Computed values

monoclinic tantalum cobalt silicide Ta2CoSi2 (C2/m), substitutional Pt impurity at the Co site (Pt_Co), 1 in 6 | DFT-LDA (remark: doubtful: it includes the strain energy of another functional's geometry) | substitution energy: 0.55 eV
rhombohedral Ba-Ni-Cu compound BaNiCu2 (R-3m), (11-20) surface, 8.3 Å film | r²SCAN | work function: 2.86 eV
triclinic C1 Ge1 Si6 Sn4 (P1), substitutional Sb impurity at the Sn site (Sb_Sn) (site 2 of 4), 1 in 12 | GGA-PBEsol | density of states within about 0.4 eV of the Fermi level: 0.179 states/eV per atom
monoclinic As5 Sb3 Se12 (Pm) | r²SCAN+rVV10 | calculated band gap: 0.60 eV
Ti3RhPt2 (P4/mmm), (101) surface, 10.9 Å film | HISS | work function: 4.30 eV
tetragonal Ba-Mg compound Ba8Mg (I4/mmm), (100) surface, 14.2 Å film | PET-OMat-S (machine-learned potential) | surface energy: 0.22 J/m2
tetragonal Mn1 Se4 Si1 Tl2 (I-42m) | GGA-PBEsol (remark: not the ground state) | elastic constant C44: 11.54 GPa | largest spin moment on one atom: 4.231 μB | Poisson's ratio (Hill average): 0.317 | longitudinal speed of sound in a polycrystal: 2.738 km/s | transverse speed of sound in a polycrystal: 1.419 km/s | elastic Debye temperature: 161.3 K
monoclinic copper tin bismuth telluride CuSnBiTe3 (P21/m), (110) surface, 7.7 Å film | HSE (remark: doubtful: it includes the strain energy of another functional's geometry) | surface energy: 0.17 J/m2
InMnF3 (Ama2), (010) surface, 13.5 Å film | PBEsol+DMFT (remark: not the ground state) | largest lasting moment of a d shell in the paramagnet: 4.904 μB | largest instantaneous moment of a d shell: 4.914 μB
tetragonal ruthenium boride RuB (I41md), (110) surface, 6.0 Å film | HSE | calculated band gap: 0.00 eV
orthorhombic tantalum nickel germanide TaNiGe (Pnma), (001) surface, 10.7 Å film | r²SCAN+rVV10 | density of states within about 0.2 eV of the Fermi level: 0.675 states/eV per atom
orthorhombic V-Cr compound VCr (Imma), (010) surface, 8.1 Å film | rMGGAC | density of states within about 0.2 eV of the Fermi level: 1.012 states/eV per atom
Y2Se3 (C2/c) | GGA-PBEsol | lowest optical phonon at the zone centre (negative if imaginary): 54.44 cm⁻¹
Mg2SeI2, Te substituting for Se in a sheet, 1 in 7 | r²SCAN+rVV10 | ionization energy: 6.46 eV
tetragonal ordered W0.5Mo0.5Ge0.5Si1.5 (P4/mmm), neutral Si-site vacancy (V_Si) (next to 1 Ge, 4 Mo, 4 Si and 1 W), 48-atom cell, from the pure elements | r²SCAN+SOC (remark: doubtful: it includes the strain energy of another functional's geometry) | defect formation energy: 2.64 eV
monoclinic strontium indium arsenide Sr3In2As4 (C2/m) | MS1 (remark: doubtful: it includes the strain energy of another functional's geometry) | energy of formation: -0.87 eV/atom
orthorhombic Cs-Pd-Bi compound Cs2PdBi2 (Cmcm) | r²SCAN+D3(BJ) | calculated band gap: 0.83 eV
Mn2Fe5Co (P3m1), (11-20) surface, 6.1 Å film | GGA-PBEsol (remark: doubtful) | calculated band gap: 0.00 eV
tetragonal Ni-Cu compound Ni2Cu (I41/amd), (001) surface, 15.7 Å film | HSE | density of states within about 0.2 eV of the Fermi level: 0.173 states/eV per atom | largest spin moment on one atom: 0.944 μB
trigonal Cd2 Mg1 S1 Te2 (P3m1), substitutional vanadium impurity at the Cd site (next to 3 S and 1 Te), 1 in 8 | DFT-LDA (remark: doubtful: the moment doesn't fit the electron count, so bands are partly filled on this k-mesh) | net spin moment of the cell: 2.89 μB | largest spin moment on one atom: 2.348 μB
orthorhombic tantalum niobium germanide TaNb2Ge6 (C222) | HSE | density of states within about 0.4 eV of the Fermi level: 0.282 states/eV per atom
monoclinic potassium plutonium chloride K2PuCl6 (C2/m), (110) surface, 5.9 Å film | GGA-PBEsol | largest spin moment on one atom: 3.957 μB
monoclinic Mo4 Nb1 S1 Se9 (Cm), 2D form, 1 layer | r²SCAN+D3(BJ) | density of states within about 0.2 eV of the Fermi level: 0.422 states/eV per atom
orthorhombic yttrium germanide YGe (Pnma), (100) surface, 3.9 Å film | GGA-PBEsol | surface energy: 1.70 J/m2
orthorhombic Zr-Pt-Zn-Al compound Zr3Pt3ZnAl2 (Amm2), (010) surface, 18.3 Å film | r²SCAN | density of states within about 0.2 eV of the Fermi level: 0.569 states/eV per atom
monoclinic Al3 As4 In3 Sb2 (Cm), neutral As-site vacancy (V_As) (site 2 of 4), 36-atom cell, from the pure elements | MACE-MPA-0 (machine-learned potential) | defect formation energy: 2.17 eV
monoclinic ordered MoS1.2Se0.8 (Cm), 2D form, 2 layers | vdW-DF3-opt1 | electron affinity: 4.33 eV
tetragonal hafnium germanide Hf3Ge2 (P4/mbm), substitutional Mo impurity at the Ge site (Mo_Ge), 1 in 12 | GGA-PBEsol | substitution energy: 3.09 eV
orthorhombic barium gold vanadium selenide BaAu2VSe4 (I222), (010) surface, 7.8 Å film | r²SCAN | electron affinity: 4.89 eV
cubic calcium ruthenium hydride Ca2RuH6 (Fm-3m), (111) surface, 8.2 Å film | GGA-PBEsol | electron affinity: 1.51 eV
trigonal ordered Sn0.3125Ge0.375Si0.3125 (P3m1), neutral Sn-site vacancy (V_Sn) (next to 3 Ge and 1 Si), 64-atom cell, from the pure elements | SevenNet-l3i5 (machine-learned potential) | defect formation energy: 1.44 eV
orthorhombic As1 Ba2 Na3 Sb2 Sr1 (Amm2) | PET-MAD-S 1.6 (machine-learned potential) | transverse speed of sound in a polycrystal: 2.226 km/s | elastic Debye temperature: 229.1 K